Crystal; Case; Theory; Remark; Initial-state O 1s binding-energy shift (relative to its element's mean in the defect-free film) [eV]; Initial-state O 1s binding-energy shift (relative to the same atom without the defect) [eV]
amorphous InGaZnO4 of low density (4.75 g/cm³); "O atom (bonded to 1 In, 1 Ga and 1 Zn; 2.83 Å from the defect) at interstitial H (charge -1; as H on metal; nearest metals In at 1.7 Å, In at 3.0 Å, Ga at 3.2 Å, In at 3.3 Å and Zn at 3.6 Å)"; r2SCAN; "not checked against measurements; a learned potential made the glass; usually not the lowest form at this charge; without the cell's charged background, about 0.2 eV higher per unit of positive charge; with the core hole its sign may differ"; 0.11; -0.04